Q: What does optB88-vdW//rev-vdW-DF2 give for the reaction H2O2* → 2 OH* on Ir(111) precovered with 2.5 Me-amd per nm² (1.61 nm² cell, Me-amd: N,N'-dimethylacetamidinate) (remark: the same calculation in rev-vdW-DF2 missed its lab check on clean surfaces' barriers)?
A: The energy barrier for the surface reaction from the adsorbed initial state is 0.16 eV and the E_a of the reverse step, with the products adsorbed apart as the reference is 2.41 eV.

Task: estimate the RPBE//rev-vdW-DF2 result for the reaction Pt(CH3)2(CO)2* → Pt(CH2)(CH3)(CO)2* + H* on Si-terminated PtSi(011) (axes b < a < c) precovered with 17.7 Pt per nm² (1.58 nm² cell) (remark: an adsorbed state may be short-lived; it may split as it lands; the surface itself rearranges; only an estimate, as no saddle converged).
Answer: energy barrier for the surface reaction from the adsorbed initial state 0.61 eV

Task: estimate the optB88-vdW//rev-vdW-DF2 result for the dissociation of adsorbed SiBr3N(CH3)2 into adsorbed N(CH3)2 and SiBr3 on the Si-terminated Mo5Si3(110) surface (remark: the same calculation in rev-vdW-DF2 missed its lab check; only an estimate, as no saddle converged; further bonds break past the saddle; the top lies below the separated reactants or products).
Answer: energy barrier for the surface reaction from the adsorbed initial state -0.01 eV and transition-state energy referenced to the vapour-phase reactant -0.83 eV

Q: What does RPBE//rev-vdW-DF2 give for the reaction AlHF2* → AlHF* + F* on Al-terminated NiAl(100)?
A: The energy barrier for the surface reaction from the adsorbed initial state is 0.41 eV and the transition-state energy referenced to the vapour-phase reactant is -1.47 eV.

Task: estimate the RPBE//rev-vdW-DF2 result for the reaction Al(CH3)3* → Al(CH3)2* + CH3* on Al-terminated RuAl(100) precovered with 1.9 PF3 per nm² (1.07 nm² cell) (remark: an adsorbed state may be short-lived).
Answer: energy barrier for the surface reaction from the adsorbed initial state 0.69 eV

Task: estimate the optB88-vdW//rev-vdW-DF2 result for CH3CH_ads → CH2CH_ads + H_ads on aluminum-terminated Ni2Al3(10-11) (remark: the same calculation in rev-vdW-DF2 missed its lab check).
Answer: energy barrier for the surface reaction from the adsorbed initial state 1.05 eV

Task: estimate the rev-vdW-DF2 result for CH2CH* → C2H2* + H* on Rh(100) (remark: this method missed its lab check).
Answer: energy barrier for the surface reaction from the adsorbed initial state 0.10 eV

Q: What does RPBE//rev-vdW-DF2 give for the surface reaction SiCl2* → SiCl* + Cl* over Si-terminated Mo3Si(110) with a preadsorbed Cl density of 4.4 per nm² (1.35 nm² cell)?
A: The energy barrier for the surface reaction from the adsorbed initial state is 0.57 eV, the E_a of the reverse step, with the products adsorbed apart as the reference is 0.64 eV and the change in apparent activation energy relative to the clean surface, both measured from the gas phase is 0.29 eV.

Q: What does RPBE//rev-vdW-DF2 give for the reaction SiH2Cl2* → SiH2Cl* + Cl* on Si-terminated IrSi(011) (axes b < a < c) precovered with 4.4 PF3 per nm² (1.57 nm² cell) (remark: the reactant is unbound in this method, so this means little)?
A: The energy barrier for the surface reaction from the adsorbed initial state is 1.98 eV.

Q: What does optB88-vdW//rev-vdW-DF2 give for the dissociative step H2* → 2 H* on the Ru(0001) slab precovered to 1.9 Me-amd nm⁻² (1.59 nm² cell, Me-amd: N,N'-dimethylacetamidinate) (remark: the same calculation in rev-vdW-DF2 missed its lab check on clean surfaces' barriers)?
A: The energy barrier for the surface reaction from the adsorbed initial state is 0.06 eV, the E_a of the reverse step, with the products adsorbed apart as the reference is 0.78 eV and the transition-state energy referenced to the vapour-phase reactant is -0.37 eV.

Task: estimate the rev-vdW-DF2 result for CHCHCCHCHCHC* → CCHCHCHC* + C2H2* on Pt(111) (remark: this method missed its lab check).
Answer: energy barrier for the surface reaction from the adsorbed initial state 1.36 eV

Q: What does optB88-vdW//rev-vdW-DF2 give for the reaction Cu(hfac)(vtms)* → Cu(hfac)* + vtms* on Al-terminated θ-CuAl2(001) precovered with 1.6 CH3CH(CH2)CH3 per nm² (1.83 nm² cell, hfac: hexafluoroacetylacetonate, vtms: vinyltrimethylsilane, SiC5H12) (remark: the same calculation in rev-vdW-DF2 missed its lab check on clean surfaces' barriers; the layer has a lower arrangement that the search missed; the barrier may be too high, as the path starts above the reactants' lowest state; the saddle has no imaginary mode on a rigid slab; the layer rearranges into a lower form than its reference)?
A: The energy barrier for the surface reaction from the adsorbed initial state is 0.95 eV and the transition-state energy referenced to the vapour-phase reactant is -3.14 eV.

Task: estimate the rev-vdW-DF2 result for the decomposition of SiBr3N(CH3)2* into SiBr2N(CH3)2* and Br* over the Mo/Si-terminated (110) facet of MoSi2 in its tetragonal phase (remark: this method missed its lab check; an adsorbate has partly split; further bonds break past the saddle).
Answer: energy barrier for the surface reaction from the adsorbed initial state 0.15 eV

Task: estimate the rev-vdW-DF2 result for the reaction Al(N(CH3)2)3* → Al(N(CH3)2)2* + N(CH3)2* on Al/Sc-terminated Al3Sc(111) precovered with 5.4 I per nm² (2.03 nm² cell) (remark: this method missed its lab check on clean surfaces' barriers; the surface itself rearranges).
Answer: energy barrier for the surface reaction from the adsorbed initial state 1.05 eV

Q: What does optB88-vdW//rev-vdW-DF2 give for the reaction Ti(C6H6)2* → Ti(C6H6)* + C6H6* on Si-terminated C49-TiSi2(021) (axes a < c < b) (remark: the same calculation in rev-vdW-DF2 missed its lab check; the path may rise further; only an estimate, as no saddle converged)?
A: The energy barrier for the surface reaction from the adsorbed initial state is 0.21 eV and the transition-state energy referenced to the vapour-phase reactant is -0.80 eV.

Q: What does RPBE//rev-vdW-DF2 give for the CH3N* → CH2N* + H* step on the (001) face of Al/Cu-terminated η2-CuAl, indexed with b < c < a?
A: The energy barrier for the surface reaction from the adsorbed initial state is 0.45 eV.

Task: estimate the rev-vdW-DF2 result for the loss of one H atom from adsorbed HfH(NH)F to the Hf/N-terminated HfN(100) surface, leaving Hf(NH)F* and H* (remark: this method missed its lab check).
Answer: energy barrier for the surface reaction from the adsorbed initial state 0.85 eV

Task: estimate the r2SCAN+rVV10//rev-vdW-DF2 result for the dissociation of adsorbed TaCl5 into adsorbed TaCl4 and Cl on the H-covered, Si-terminated TaSi2(10-12) surface (13.8 H nm⁻²) (1.53 nm² cell) (remark: the same calculation in rev-vdW-DF2 missed its lab check on clean surfaces' barriers; the surface itself rearranges).
Answer: energy barrier for the surface reaction from the adsorbed initial state 1.01 eV

Q: What does r2SCAN+rVV10//rev-vdW-DF2 give for the reaction Ni(EtCp)2* → Ni(EtCp)* + (EtCp)* on Ni/Si-terminated NiSi(010) (axes b < a < c) (remark: the same calculation in rev-vdW-DF2 missed its lab check; DFT didn't follow the whole path)?
A: The energy barrier for the surface reaction from the adsorbed initial state is 1.38 eV and the transition-state energy referenced to the vapour-phase reactant is -0.99 eV.

Q: What does optB88-vdW//rev-vdW-DF2 give for bond cleavage in Hf(CH3O)(CH3)* to yield Hf(CH3)* and CH3O* on the Si-terminated HfSi(210) slab (bulk cell with b < c < a) (remark: the same calculation in rev-vdW-DF2 missed its lab check)?
A: The energy barrier for the surface reaction from the adsorbed initial state is 1.51 eV.

Q: What does optB88-vdW//rev-vdW-DF2 give for the reaction Ti(N(CH3)2)3Cp(NH)* → Ti(HN(CH3)2)(N(CH3)2)2CpN* on N/Ti-terminated TiN(100) (remark: the same calculation in rev-vdW-DF2 missed its lab check; only an estimate, as no saddle converged; further bonds break past the saddle)?
A: The energy barrier for the surface reaction from the adsorbed initial state is 1.12 eV.

Q: What does r2SCAN+rVV10//rev-vdW-DF2 give for the reaction Co(CH3CH(CH2)NC(CH3)NCH(CH3)CH3)(iPr-amd)* → Co(iPr-amd)* + CH3CH(CH2)NC(CH3)NCH(CH3)CH3* on Co(0001) (iPr-amd: N,N'-diisopropylacetamidinate) (remark: the same calculation in rev-vdW-DF2 missed its lab check; its magnetic state may differ from rev-vdW-DF2's; the barrier may be far too high, as the path may not begin at the reactant's lowest pose)?
A: The energy barrier for the surface reaction from the adsorbed initial state is 0.55 eV.

Q: What does RPBE//rev-vdW-DF2 give for bond scission in SiH2I2* yielding SiH2I* + I* on Si-terminated NiSi2(111) after adsorption of an additional 15.6 Si atoms nm⁻² (1.15 nm² cell) (remark: the reactant is unbound in this method, so this means little)?
A: The energy barrier for the surface reaction from the adsorbed initial state is 0.57 eV.

Task: estimate the optB88-vdW//rev-vdW-DF2 result for dissociative loss of Cl from Al(N(CH3)2)2Cl* to Al(N(CH3)2)2* + Cl* on Al-terminated ZrAl3(110) of D0₂₃ type (remark: the same calculation in rev-vdW-DF2 missed its lab check).
Answer: energy barrier for the surface reaction from the adsorbed initial state 0.31 eV and transition-state energy referenced to the vapour-phase reactant -2.71 eV

Task: estimate the rev-vdW-DF2 result for the reaction CH3OH* → CH3O* + H* on Mo(321) precovered with 3.0 (CH3)3CN per nm² (1.67 nm² cell) (remark: this method missed its lab check on clean surfaces' barriers; the layer has a lower arrangement that the search missed; the search may have missed a lower arrangement of the layer).
Answer: energy barrier for the surface reaction from the adsorbed initial state 0.34 eV and E_a of the reverse step, with the products adsorbed apart as the reference 2.13 eV

Task: estimate the r2SCAN+rVV10//rev-vdW-DF2 result for the reaction W(CH3)6* → W(CH3)5* + CH3* on Si-terminated tetragonal WSi2(112) precovered with 4.8 CH3 per nm² (1.24 nm² cell) (remark: the same calculation in rev-vdW-DF2 missed its lab check on clean surfaces' barriers; the layer rearranges into a higher form than its reference, and a lower one may exist).
Answer: energy barrier for the surface reaction from the adsorbed initial state 1.23 eV, transition-state energy referenced to the vapour-phase reactant 0.85 eV and change in apparent activation energy relative to the clean surface, both measured from the gas phase 1.40 eV

Q: What does RPBE//rev-vdW-DF2 give for the reaction Si3H8* → SiH3SiH2SiH2* + H* on Ru/Si-terminated CsCl-type RuSi(110) precovered with 7.2 Cl per nm² (0.97 nm² cell) (remark: the surface itself rearranges; the layer rearranges into a higher form than its reference, and a lower one may exist; it may split as it lands; the barrier may be too high, as the path starts above the reactants' lowest state; the saddle has no imaginary mode on a rigid slab; the saddle is mainly another motion than the bond's breaking; the top lies below the separated reactants or products)?
A: The energy barrier for the surface reaction from the adsorbed initial state is 1.30 eV.

Q: What does optB88-vdW//rev-vdW-DF2 give for Ta(CH3)3(NH3)Cl2* → Ta(CH3)3(NH2)Cl2* + H* on the N-terminated ε-TaN(10-11) surface (remark: the same calculation in rev-vdW-DF2 missed its lab check; the barrier may be far too high, as the path may not begin at the reactant's lowest pose; only an estimate, as no saddle converged; further bonds break past the saddle)?
A: The energy barrier for the surface reaction from the adsorbed initial state is 1.43 eV.

Q: What does optB88-vdW//rev-vdW-DF2 give for the dissociation of adsorbed NbBr5 into adsorbed NbBr4 and Br on the I-covered, Si-terminated NbSi2(10-12) surface (5.2 I nm⁻²) (1.53 nm² cell) (remark: the same calculation in rev-vdW-DF2 missed its lab check on clean surfaces' barriers; an adsorbed state may be short-lived; the saddle has no imaginary mode on a rigid slab; the surface itself rearranges; the layer rearranges into a higher form than its reference, and a lower one may exist)?
A: The energy barrier for the surface reaction from the adsorbed initial state is 1.58 eV.